DFT results

pseudomorphic Ti/Ru(0001) / r²SCAN+rVV10 (remark: this method missed its lab check on wetting) / per-atom energy of deposited monolayer 1 relative to the unstrained bulk metal (negative if the film wets the substrate): -0.32 eV / energy per atom to add ML 2, referenced to strain-free bulk metal: 0.13 eV / energy per atom to add ML 3, referenced to strain-free bulk metal: 0.21 eV / surface energy change Δγ at 1 ML, with the film metal referenced to its bulk: -0.82 J m⁻² / binding energy per atom of the first monolayer relative to free atoms (positive = bound): 5.20 eV / subsurface burial energy of the first monolayer, per atom (negative if burial is favored): -0.40 eV
pseudomorphic W on Pt(100) / r²SCAN+rVV10 (remark: this method missed its lab check on wetting) / per-atom energy of deposited monolayer 1 relative to the unstrained bulk metal (negative if the film wets the substrate): 0.71 eV / energy per atom to add ML 2, referenced to strain-free bulk metal: 0.02 eV / energy per atom to add ML 3, referenced to strain-free bulk metal: 0.56 eV / surface energy change Δγ at 1 ML, with the film metal referenced to its bulk: 1.47 J m⁻² / binding energy per atom of the first monolayer relative to free atoms (positive = bound): 7.64 eV / subsurface burial energy of the first monolayer, per atom (negative if burial is favored): -1.80 eV
pseudomorphic Cu/Re(0001) / RPBE (remark: the same calculation in r2SCAN+rVV10 missed its lab check on wetting) / per-atom energy of deposited monolayer 1 relative to the unstrained bulk metal (negative if the film wets the substrate): -0.17 eV / energy per atom to add ML 2, referenced to strain-free bulk metal: -0.03 eV / energy per atom to add ML 3, referenced to strain-free bulk metal: 0.07 eV / surface energy change Δγ at 1 ML, with the film metal referenced to its bulk: -0.42 J m⁻² / binding energy per atom of the first monolayer relative to free atoms (positive = bound): 3.21 eV / subsurface burial energy of the first monolayer, per atom (negative if burial is favored): 1.12 eV
coherently strained Ir film on clean Ti-terminated TiN(111) / r²SCAN+rVV10 (remark: this method missed its lab check on wetting; the slab's magnetism may be an artefact) / per-atom energy of deposited monolayer 1 relative to the unstrained bulk metal (negative if the film wets the substrate): -0.77 eV / energy per atom to add ML 2, referenced to strain-free bulk metal: 1.18 eV / energy per atom to add ML 3, referenced to strain-free bulk metal: 0.40 eV / surface energy change Δγ at 1 ML, with the film metal referenced to its bulk: -1.59 J m⁻² / binding energy per atom of the first monolayer relative to free atoms (positive = bound): 8.35 eV
pseudomorphic Co/Pt(100) / rev-vdW-DF2 (remark: the same calculation in r2SCAN+rVV10 missed its lab check on wetting) / per-atom energy of deposited monolayer 1 relative to the unstrained bulk metal (negative if the film wets the substrate): 0.25 eV / energy per atom to add ML 2, referenced to strain-free bulk metal: 0.05 eV / energy per atom to add ML 3, referenced to strain-free bulk metal: 0.15 eV / surface energy change Δγ at 1 ML, with the film metal referenced to its bulk: 0.52 J m⁻² / binding energy per atom of the first monolayer relative to free atoms (positive = bound): 4.92 eV / subsurface burial energy of the first monolayer, per atom (negative if burial is favored): -0.60 eV
pseudomorphic W/Au(100) / r²SCAN+rVV10 (remark: this method missed its lab check on wetting; a stack has a lower form in a 2×2 cell) / per-atom energy of deposited monolayer 1 relative to the unstrained bulk metal (negative if the film wets the substrate): 2.41 eV / energy per atom to add ML 2, referenced to strain-free bulk metal: 0.07 eV / energy per atom to add ML 3, referenced to strain-free bulk metal: 0.73 eV / surface energy change Δγ at 1 ML, with the film metal referenced to its bulk: 4.59 J m⁻² / binding energy per atom of the first monolayer relative to free atoms (positive = bound): 5.94 eV / subsurface burial energy of the first monolayer, per atom (negative if burial is favored): -1.30 eV
pseudomorphic Fe/Au(100) / DFT-PBEsol (remark: the same calculation in r2SCAN+rVV10 missed its lab check on wetting) / per-atom energy of deposited monolayer 1 relative to the unstrained bulk metal (negative if the film wets the substrate): 1.19 eV / energy per atom to add ML 2, referenced to strain-free bulk metal: -0.06 eV / energy per atom to add ML 3, referenced to strain-free bulk metal: 0.03 eV / surface energy change Δγ at 1 ML, with the film metal referenced to its bulk: 2.29 J m⁻² / binding energy per atom of the first monolayer relative to free atoms (positive = bound): 4.47 eV / subsurface burial energy of the first monolayer, per atom (negative if burial is favored): -0.90 eV
pseudomorphic Ni/W(110) / DFT-PBEsol (remark: the same calculation in r2SCAN+rVV10 missed its lab check on wetting) / per-atom energy of deposited monolayer 1 relative to the unstrained bulk metal (negative if the film wets the substrate): -0.40 eV / energy per atom to add ML 2, referenced to strain-free bulk metal: 0.51 eV / energy per atom to add ML 3, referenced to strain-free bulk metal: 0.35 eV / surface energy change Δγ at 1 ML, with the film metal referenced to its bulk: -0.91 J m⁻² / binding energy per atom of the first monolayer relative to free atoms (positive = bound): 5.86 eV / subsurface burial energy of the first monolayer, per atom (negative if burial is favored): 0.90 eV
pseudomorphic Ni/Ag(110) / r²SCAN+rVV10 (remark: this method missed its lab check on wetting) / per-atom energy of deposited monolayer 1 relative to the unstrained bulk metal (negative if the film wets the substrate): 1.23 eV / surface energy change Δγ at 1 ML, with the film metal referenced to its bulk: 1.68 J m⁻² / binding energy per atom of the first monolayer relative to free atoms (positive = bound): 3.61 eV / subsurface burial energy of the first monolayer, per atom (negative if burial is favored): -0.14 eV
pseudomorphic Os/Pd(111) / RPBE (remark: the same calculation in r2SCAN+rVV10 missed its lab check on wetting; the slab's magnetism may be an artefact) / per-atom energy of deposited monolayer 1 relative to the unstrained bulk metal (negative if the film wets the substrate): 1.17 eV / energy per atom to add ML 2, referenced to strain-free bulk metal: -0.31 eV / surface energy change Δγ at 1 ML, with the film metal referenced to its bulk: 2.74 J m⁻² / binding energy per atom of the first monolayer relative to free atoms (positive = bound): 6.42 eV / subsurface burial energy of the first monolayer, per atom (negative if burial is favored): -0.67 eV
pseudomorphic Os on Ta(100) / rev-vdW-DF2 (remark: the same calculation in r2SCAN+rVV10 missed its lab check on wetting) / per-atom energy of deposited monolayer 1 relative to the unstrained bulk metal (negative if the film wets the substrate): -0.31 eV / energy per atom to add ML 2, referenced to strain-free bulk metal: 1.04 eV / energy per atom to add ML 3, referenced to strain-free bulk metal: 0.92 eV / surface energy change Δγ at 1 ML, with the film metal referenced to its bulk: -0.46 J m⁻² / binding energy per atom of the first monolayer relative to free atoms (positive = bound): 9.02 eV / subsurface burial energy of the first monolayer, per atom (negative if burial is favored): 0.00 eV
pseudomorphic Hf on Nb(100) / DFT-PBEsol (remark: the same calculation in r2SCAN+rVV10 missed its lab check on wetting) / per-atom energy of deposited monolayer 1 relative to the unstrained bulk metal (negative if the film wets the substrate): -0.59 eV / energy per atom to add ML 2, referenced to strain-free bulk metal: 0.23 eV / energy per atom to add ML 3, referenced to strain-free bulk metal: 0.08 eV / surface energy change Δγ at 1 ML, with the film metal referenced to its bulk: -0.89 J m⁻² / binding energy per atom of the first monolayer relative to free atoms (positive = bound): 7.65 eV / subsurface burial energy of the first monolayer, per atom (negative if burial is favored): 0.92 eV
pseudomorphic Co on bare TiN(111), ending in Ti / DFT-PBEsol (remark: the same calculation in r2SCAN+rVV10 missed its lab check on wetting; the slab's magnetism may be an artefact) / per-atom energy of deposited monolayer 1 relative to the unstrained bulk metal (negative if the film wets the substrate): 0.32 eV / energy per atom to add ML 2, referenced to strain-free bulk metal: 0.70 eV / energy per atom to add ML 3, referenced to strain-free bulk metal: 0.62 eV / surface energy change Δγ at 1 ML, with the film metal referenced to its bulk: 0.67 J m⁻² / binding energy per atom of the first monolayer relative to free atoms (positive = bound): 5.50 eV
pseudomorphic Cu/Ru(0001) / rev-vdW-DF2 (remark: the same calculation in r2SCAN+rVV10 missed its lab check on wetting) / per-atom energy of deposited monolayer 1 relative to the unstrained bulk metal (negative if the film wets the substrate): -0.26 eV / energy per atom to add ML 2, referenced to strain-free bulk metal: 0.02 eV / energy per atom to add ML 3, referenced to strain-free bulk metal: 0.06 eV / surface energy change Δγ at 1 ML, with the film metal referenced to its bulk: -0.65 J m⁻² / binding energy per atom of the first monolayer relative to free atoms (positive = bound): 3.86 eV / subsurface burial energy of the first monolayer, per atom (negative if burial is favored): 0.97 eV
pseudomorphic Pt/Ag(111) / RPBE (remark: the same calculation in r2SCAN+rVV10 missed its lab check on wetting) / per-atom energy of deposited monolayer 1 relative to the unstrained bulk metal (negative if the film wets the substrate): 0.34 eV / energy per atom to add ML 2, referenced to strain-free bulk metal: 0.34 eV / energy per atom to add ML 3, referenced to strain-free bulk metal: 0.03 eV / surface energy change Δγ at 1 ML, with the film metal referenced to its bulk: 0.71 J m⁻² / binding energy per atom of the first monolayer relative to free atoms (positive = bound): 4.49 eV / subsurface burial energy of the first monolayer, per atom (negative if burial is favored): -0.29 eV
pseudomorphic Rh/Ni(110) / rev-vdW-DF2 (remark: the same calculation in r2SCAN+rVV10 missed its lab check on wetting) / per-atom energy of deposited monolayer 1 relative to the unstrained bulk metal (negative if the film wets the substrate): 0.25 eV / energy per atom to add ML 2, referenced to strain-free bulk metal: 0.34 eV / surface energy change Δγ at 1 ML, with the film metal referenced to its bulk: 0.46 J m⁻² / binding energy per atom of the first monolayer relative to free atoms (positive = bound): 5.86 eV / subsurface burial energy of the first monolayer, per atom (negative if burial is favored): -0.07 eV
pseudomorphic Mo/Pd(111) / r²SCAN+rVV10 (remark: this method missed its lab check on wetting; the slab's magnetism may be an artefact) / per-atom energy of deposited monolayer 1 relative to the unstrained bulk metal (negative if the film wets the substrate): 0.61 eV / energy per atom to add ML 2, referenced to strain-free bulk metal: 0.27 eV / energy per atom to add ML 3, referenced to strain-free bulk metal: 0.37 eV / surface energy change Δγ at 1 ML, with the film metal referenced to its bulk: 1.49 J m⁻² / binding energy per atom of the first monolayer relative to free atoms (positive = bound): 5.38 eV / subsurface burial energy of the first monolayer, per atom (negative if burial is favored): -0.81 eV
pseudomorphic Pd/W(110) / RPBE (remark: the same calculation in r2SCAN+rVV10 missed its lab check on wetting; this method wrongly makes the bulk metal magnetic) / per-atom energy of deposited monolayer 1 relative to the unstrained bulk metal (negative if the film wets the substrate): -0.93 eV / energy per atom to add ML 2, referenced to strain-free bulk metal: -0.01 eV / energy per atom to add ML 3, referenced to strain-free bulk metal: 0.13 eV / surface energy change Δγ at 1 ML, with the film metal referenced to its bulk: -2.07 J m⁻²
pseudomorphic Rh/Ir(110) / RPBE (remark: the same calculation in r2SCAN+rVV10 missed its lab check on wetting) / per-atom energy of deposited monolayer 1 relative to the unstrained bulk metal (negative if the film wets the substrate): -0.35 eV / energy per atom to add ML 2, referenced to strain-free bulk metal: -0.01 eV / energy per atom to add ML 3, referenced to strain-free bulk metal: -0.01 eV / surface energy change Δγ at 1 ML, with the film metal referenced to its bulk: -0.52 J m⁻² / binding energy per atom of the first monolayer relative to free atoms (positive = bound): 5.33 eV / subsurface burial energy of the first monolayer, per atom (negative if burial is favored): 0.39 eV
pseudomorphic Ir/Co(0001) / RPBE (remark: the same calculation in r2SCAN+rVV10 missed its lab check on wetting) / per-atom energy of deposited monolayer 1 relative to the unstrained bulk metal (negative if the film wets the substrate): 0.27 eV / energy per atom to add ML 2, referenced to strain-free bulk metal: 0.81 eV / energy per atom to add ML 3, referenced to strain-free bulk metal: 0.67 eV / surface energy change Δγ at 1 ML, with the film metal referenced to its bulk: 0.79 J m⁻² / binding energy per atom of the first monolayer relative to free atoms (positive = bound): 6.26 eV / subsurface burial energy of the first monolayer, per atom (negative if burial is favored): 0.35 eV
pseudomorphic Cu/Co(0001) / DFT-PBEsol (remark: the same calculation in r2SCAN+rVV10 missed its lab check on wetting) / per-atom energy of deposited monolayer 1 relative to the unstrained bulk metal (negative if the film wets the substrate): -0.14 eV / energy per atom to add ML 2, referenced to strain-free bulk metal: -0.01 eV / energy per atom to add ML 3, referenced to strain-free bulk metal: 0.01 eV / surface energy change Δγ at 1 ML, with the film metal referenced to its bulk: -0.43 J m⁻² / binding energy per atom of the first monolayer relative to free atoms (positive = bound): 4.22 eV / subsurface burial energy of the first monolayer, per atom (negative if burial is favored): 0.47 eV
coherent epitaxial Ni layer on an fcc Co(100) substrate / DFT-PBEsol (remark: the same calculation in r2SCAN+rVV10 missed its lab check on wetting) / per-atom energy of deposited monolayer 1 relative to the unstrained bulk metal (negative if the film wets the substrate): -0.16 eV / energy per atom to add ML 2, referenced to strain-free bulk metal: 0.03 eV / energy per atom to add ML 3, referenced to strain-free bulk metal: -0.01 eV / surface energy change Δγ at 1 ML, with the film metal referenced to its bulk: -0.42 J m⁻² / binding energy per atom of the first monolayer relative to free atoms (positive = bound): 5.62 eV / subsurface burial energy of the first monolayer, per atom (negative if burial is favored): 0.18 eV
pseudomorphic Pd on Rh(111) / rev-vdW-DF2 (remark: the same calculation in r2SCAN+rVV10 missed its lab check on wetting) / per-atom energy of deposited monolayer 1 relative to the unstrained bulk metal (negative if the film wets the substrate): -0.26 eV / energy per atom to add ML 2, referenced to strain-free bulk metal: 0.00 eV / energy per atom to add ML 3, referenced to strain-free bulk metal: 0.03 eV / surface energy change Δγ at 1 ML, with the film metal referenced to its bulk: -0.65 J m⁻² / binding energy per atom of the first monolayer relative to free atoms (positive = bound): 4.28 eV / subsurface burial energy of the first monolayer, per atom (negative if burial is favored): 0.47 eV
pseudomorphic Zn/Al(110) / rev-vdW-DF2 (remark: the same calculation in r2SCAN+rVV10 missed its lab check on wetting) / per-atom energy of deposited monolayer 1 relative to the unstrained bulk metal (negative if the film wets the substrate): -0.10 eV / energy per atom to add ML 2, referenced to strain-free bulk metal: 0.07 eV / surface energy change Δγ at 1 ML, with the film metal referenced to its bulk: -0.13 J m⁻² / binding energy per atom of the first monolayer relative to free atoms (positive = bound): 1.20 eV / subsurface burial energy of the first monolayer, per atom (negative if burial is favored): 0.13 eV